First-principles data

Crystal; Symmetry; Case; Method; Remark; Energy difference ΔE with respect to the P3m1 arrangement having 23% dissimilar-atom pairs [meV per atom]
Nb2 S2 Se1 Te1; P3m1; P3m1 ordering, 31% unlike pairs; MACE-MPA-0 (machine-learned potential); doubtful: it includes the strain energy of another functional's geometry; -19.20